DFT results

rev-vdW-DF2 predicts that the reaction RuF5* + H* → RuF4* + HF* on Ru(0001) (remark: this method puts whole depositions too far uphill) has a reaction energy (each species adsorbed separately) of 0.43 eV.